DFT results

Formula, Symmetry, Case, Functional, Remark, Result
ordered Ba0.25Ca0.75ZnGe, "C2/m, #12", -0.8% strain applied along the [001] axis, PET-OMAD-S (machine-learned potential), -, volume per atom 22 A^3/atom
Zr2O, P-31m, -, hybrid DFT (HSE06), -, average DOS within approximately ±0.2 eV of the Fermi level 0.256 states/eV per atom
SrMgCuZn, R3m, -, DFT (r2SCAN), -, average DOS within approximately ±0.2 eV of the Fermi level 0.488 states/eV per atom; mean Fermi speed 6.611 10⁵ m/s; direction-averaged Drude plasma frequency 5.504 eV; Drude plasma frequency for light polarized in the basal plane 6.061 eV; c-axis Drude plasma frequency 4.175 eV; orientationally averaged ρλ figure of merit 13.37 10⁻¹⁶ Ω m²
Mg2Cd2Se3S, Pmm2, -, DFT (PBEsol), -, orientationally averaged effective hole mass (harmonic average) 0.545 mₑ; shear modulus (VRH average) 38.66 GPa; VRH-averaged elastic modulus E 98.12 GPa; highest zone-center phonon frequency of the computed cell 253.9 cm^-1; MgCdS2–MgCdSe2 mixing energy (Pmmn endmembers as reference) 5.053 meV per atom; Hill-averaged Poisson ratio 0.269
Nb2BSb, "P63/mmc, #194", -, DFT (LDA), -, volume per atom 16 A^3/atom
AuCuLu2, "Fm-3m, #225", in the Y2CuAu lattice, DFT (PBEsol), without LO-TO splitting, highest phonon wavenumber at q = 0 (without LO–TO splitting) 107 cm^-1
FrGaO2, I-42d, -2.4% biaxial strain in the (001) plane, DFT (PBEsol), -, calculated E_gap 2.9 eV
In3GaAl3As7, R3m, -, DFT (PBEsol), -, enthalpy of formation -0.3 eV per atom
SrZnGa, Imm2, -, DFT (PBEsol), -, volume per atom 23 A^3/atom
TaAg3Se4, "P-43m, #215", -, PET-OMat-S (machine-learned potential), -, shear modulus (VRH average) 13.17 GPa; VRH-averaged elastic modulus E 32.25 GPa; C11 41.66 GPa; C12 8.47 GPa; C44 11.27 GPa; Hill-averaged Poisson ratio 0.225
NbGaO4, "C2/m, #12", -1.5% equibiaxial strain in (001), DD-PBE0, -, calculated E_gap 5.8 eV
antiperovskite Li3SeF, -, -, DFT (r2SCAN), -, enthalpy of formation -2.1 eV per atom
ordered Cd0.25Zn0.75Te, "P-4m2, #115", "+1.6% biaxial strain parallel to (001), zero out-of-plane strain", r²SCAN+D3(BJ), -, calculated E_gap 1.4 eV
ordered Ir2Ge0.5Si0.5, "P4/mmm, #123", in the Ni4GeSi lattice, MACE-MPA-0 (machine-learned potential), doubtful: it relaxed to a cell whose proportions differ from the given one's by over 8%, min. optical phonon freq. at Γ (imag. as negative) 130.4 cm^-1
Sn2SiS2Se4, "P3m1, #156", at a pressure of 1 GPa, rVV10, -, min. optical phonon freq. at Γ (imag. as negative) 23.37 cm^-1
Ag3Mg2Ca, "P4/mmm, #123", -, hybrid DFT (HSE06), -, calculated E_gap 0.0 eV
FrKI2, R-3m, -, DFT (r2SCAN), -, enthalpy of formation -1.8 eV per atom
TiTaMoIr, F-43m, -, rMS-RPBEl, -, volume per atom 16 A^3/atom
Zn3HgMg2Se6, "P3m1, #156", -, DFT (r2SCAN), -, "min. optical phonon freq. at Γ (imag. as negative) 20.96 cm^-1; lattice thermal conductivity at room temperature, averaged over x, y and z 2.784 W/m·K; lattice contribution to the thermal conductivity normal to the c axis at room temperature 3.771 W/m·K; κl,avg (300 K, no isotope scattering) 2.927 W/m·K"
Tl2Ga2AlAs5, R3m, on the lattice of Tl2Ga2AlSb5, DFT (PBEsol), without LO-TO splitting, highest phonon wavenumber at q = 0 (without LO–TO splitting) 278 cm^-1
CdSrSi, "P63/mmc, #194", in the SrZnSi lattice, BEEF-vdW, -, min. optical phonon freq. at Γ (imag. as negative) 53.55 cm^-1
NbZrN2, "P-6, #174", in the ZrWN2 lattice, HISS, -, average DOS within approximately ±0.4 eV of the Fermi level 0.302 states/eV per atom
Cu2PrB2, "Fmmm, #69", -, DFT (PBEsol), -, magnetic moment 0.3 μ_B/atom
BiSbSeTe2, P2/m, -, r²SCAN+D3(BJ), -, electron band mass 0.10 mₑ